Simulation summary

The reaction O-H* + Ti(C5Me5)(OMe)3 → O-Ti(C5Me5)(OMe)2* + MeOH (first ligand exchange) on α-cristobalite SiO₂(101) surface with 4.9 single silanol groups/nm² (1.63 nm² surface cell) was studied in r²SCAN+rVV10, where its computed pre-reaction bandgap of the thin slab with surface states included equals 6.71 eV and its computed thin-slab band gap with surface states for the activated complex equals 3.19 eV.